Simulation summary

When carbon replacing boron next to a missing nitrogen atom in c-BN (charge +1, spin 1/2, about C3v symmetry, nucleus: B with 4 N at 1.55 to 1.59 Å, 2.54 Å from the atom with the most spin, mean of 6 alike) is calculated with HSE06 hybrid DFT (remark: in a test radical the isotropic part was over 25% off the all-electron value), the isotropic ¹¹B hyperfine coupling constant is 1.48 MHz and the axial part b of the boron-11 hyperfine tensor (where A∥ = a + 2b) is 1.07 MHz.